Computed values

| Compound | Space group | Functional | Result | experiment |
|---|---|---|---|---|
| HoAu2 | I4/mmm | BLYP | a-axis length 3.829 angstrom; unit-cell parameter c 9.151 angstrom | a = 3.675 Å (C11 type) |
| corundum-type Mg4Ta2O9 | - | LDA | electronic part of the relative permittivity (ε_el) 3.87 | - |